Calculated properties

rev-vdW-DF2 run on α-cristobalite SiO2(101) surface with 4.9 single silanol groups per nm², band of the Si-O stretch of OH bonded to Si (mixed with the bend of OH bonded to Si; motion of the slab's own bonds; the lower in wavenumber of 2 such; one mode per cell) at the reacting site before the step O-MoCl4* + SiH4 → O-MoHCl3* + SiH3Cl (earlier: MoCl5 binds at O-H and loses Cl as HCl), cell area 1.6 nm² (remark: not checked against measurements) finished: per-cell infrared absorption intensity for light polarized normal to the surface = 11 km/mol